Simulation summary

Calculations on a (100) film of Sc2Pt2Ga (about 8 Å thick (on the ordered crystal's own axes), with Al for the outermost Ga) with hybrid DFT (HSE06) yield a theoretical bandgap energy of 0.00 eV.
Calculations on the point defect Zr_{Pt} in 1T-PtSe2 (P-3m1, no. 164) (1-in-9 replacement) with rVV10 yield a density of electronic states g(E) within roughly 0.4 eV on either side of the Fermi level of 0.268 states/eV per atom.
With DFT (r2SCAN), we obtain for the point defect Rh_{Ge} in A15 Nb3Ge (1-in-8 replacement) a lattice parameter a of 5.146 Å, an average distance from the dopant site to its 12 nearest neighbors of 2.891 Å and a volumetric strain based on volume per atom of -0.069 %.
With BEEF-vdW, we obtain for the (100) surface of Mg2LaZn4 (I4/mmm) (3.5 Å film) a work function Φ of 4.06 eV.